First-principles data

formula	case	method	remark	result
GaSe multilayer (N = 4) with stacking sequence (AbbA)(BaaB)(AccA)(CaaC)	anion positions in capital letters, lowest atomic plane first	rev-vdW-DF2	not checked against measurements; sensitive to the choice of valence shells	interlayer binding energy (per interface) 15.53 meV/Å²
extra oxygen atom in an interstitial position near the Al2O3/SiC(0001) boundary (4H polytype)	0.4 Å into the amorphous Al2O3 from interface 2, the C face, (000-1), of 4H-SiC against Al2O3, bonded to 1 C + 2 Si at charge +2, bonded to 1 Al + 1 C at charge -2	HSE06	one site in one model; a metastable level; includes a wider rearrangement of the stack; involves a charge that breaks a bond of the interface's own; not converged with the cell's size; this method missed its lab check	vertical level above valence band of 4H-SiC (charge -1 to -2) 0.95 eV; relaxation energy after the vertical transition (charge -1 to -2) 0.46 eV; mass-weighted displacement ΔQ between the charge states (-1/-2) 1.4 amu^½ Å